First-principles data

* rhombohedral CaSrBN$_2$Cl [R3m]: HSE06 hybrid DFT computed least direct gap 4.30 eV
* cubic Hf$_8$ON$_7$ [Fm$\bar{3}$m]: r2SCAN meta-GGA volume 11.6 Å³/atom
* tetragonal AlZn$_5$Pt$_2$ [P4/mmm]: r2SCAN meta-GGA volume 14.0 Å³/atom
* K7AsS2 [Cmcm], (131) surface, against: water: DD-RSH-CAM, as a correction to r2SCAN+rVV10 ionisation energy by DD-RSH-CAM 2.41 eV, electron affinity by DD-RSH-CAM 0.14 eV
* rhombohedral NaSi$_2$As$_3$O$_{12}$ [R$\bar{3}$]: r2SCAN+rVV10 volume 11.4 Å³/atom
* rhombohedral Bi$_4$Ca$_{12}$K$_3$Se$_3$Br$_9$ [R32]: r2SCAN meta-GGA density 4.04 g/cm³, energy above competing phases 64 meV/atom, cohesive energy 3.62 eV/atom
* Yb3Ni7B2 [R-3m], (0001) surface: RPBE adsorption energy of C by RPBE 2.23 eV
* orthorhombic W$_6$TaFeSe$_{16}$ [Amm2]: r2SCAN+rVV10 volume 20.8 Å³/atom
* hexagonal MoTeSe [P6$_3$mc], (11$\bar{2}$8)-oriented surface: r2SCAN+rVV10 surface energy 0.87 J/m2
* Th2S3-type Ti2O3 [Pnma], (013) surface: r2SCAN+U (remark: with the H2O split) adsorption energy of H2O on a metal or metalloid ion -0.88 eV, adsorption energy of H2O on a metal or metalloid ion less that of NH3 0.17 eV
* tetragonal Al$_{13}$Ti$_5$Zr$_2$ [P4/mmm]: r2SCAN meta-GGA bulk modulus 111 GPa
* Sr2Sn [P-62m]: HSE06 hybrid DFT computed band gap 0.06 eV
* AgInTe2 [I-42d], (102) surface: r2SCAN+rVV10 surface energy 0.42 J/m2
* monoclinic Sc$_5$Ca$_2$O$_9$ [C2/m], (20$\bar{1}$)-oriented surface: r2SCAN meta-GGA work function 3.30 eV
* orthorhombic PbRh$_2$Mg [Pmma]: r2SCAN meta-GGA volume 16.7 Å³/atom
* trigonal Sc$_5$Zr$_{11}$HgB$_{30}$Bi [P3m1]: r2SCAN meta-GGA formation energy -0.97 eV/atom
* Sc2WB3 [Cmcm]: r2SCAN meta-GGA shear modulus 150 GPa, Young's modulus 355 GPa
* TiNbNi6 [Pmm2]: r2SCAN meta-GGA computed band gap 0.00 eV
* monoclinic Al$_2$Ba$_3$As$_4$ [C2/c]: r2SCAN+rVV10 shear modulus 19 GPa, Young's modulus 49 GPa
* tetragonal cesium orthotitanate [P4$_2$/nmc]: HSE06 hybrid DFT computed band gap 4.77 eV
* Ni24Ge24C [Pm], no spin: r2SCAN meta-GGA density 8.08 g/cm³, cohesive energy 4.52 eV/atom, states at Fermi level 0.32 per eV per atom
* SrCa2SnTe4 [I4/mmm]: HSE06 hybrid DFT computed least direct gap 1.32 eV, computed band gap with spin-orbit coupling 1.11 eV
* tetragonal thallium metaborate [P4$_1$]: r2SCAN+rVV10 bulk modulus 27 GPa
* Hf3Ir2CuInSb2 [Imm2], (051) surface: r2SCAN meta-GGA (remark: may be polar) surface energy 1.80 J/m2
* triclinic Al$_5$In$_4$TlF$_{30}$ [P$\bar{1}$], (001)-oriented surface: r2SCAN+rVV10 (remark: from the mean of two faces 0.5 eV apart) semilocal ionisation energy 10.83 eV, semilocal electron affinity 6.26 eV
* tetragonal ZnLi$_2$Se$_2$ [P$\bar{4}$m2]: r2SCAN+rVV10 density 4.05 g/cm³, energy above competing phases 38 meV/atom, cohesive energy 3.21 eV/atom
* Y2Mg11Si [P4/nmm], interstitial H: r2SCAN meta-GGA binding energy of one added H atom 1.14 eV, volume that one added H atom takes up -0.6 Å³, change of the cell's net moment with one H atom added -1.65 μB
* monoclinic YLaSi$_2$B$_2$O$_{10}$ [Pc]: HSE06 hybrid DFT formation energy -3.11 eV/atom
* tetragonal Al$_2$CsSbTe$_2$ [P4$_2$/mmc]: HSE06+D3 computed least direct gap 1.68 eV, computed band gap with spin-orbit coupling 1.46 eV, density 4.81 g/cm³, energy above competing phases 33 meV/atom
* SnTe [I4/m]: r2SCAN+rVV10 shear modulus 14 GPa, Young's modulus 34 GPa; vs experiment: SnTe (Fm-3m): shear modulus = 19.7 GPa (ultrasonic pulse echo), Young's modulus = 51.2 GPa (ultrasonic pulse echo)
* orthorhombic PtBr$_2$F$_2$ [Cmmm], (110)-oriented surface: band alignment in G0W0 (on r2SCAN's bands) ionisation energy by G0W0 8.12 eV, electron affinity by G0W0 at the most stable face 6.19 eV
* orthorhombic Sc$_{20}$CsS$_{22}$ [Pmm2]: r2SCAN+rVV10 density 3.45 g/cm³, energy above competing phases 55 meV/atom, cohesive energy 5.67 eV/atom, states at Fermi level 0.40 per eV per atom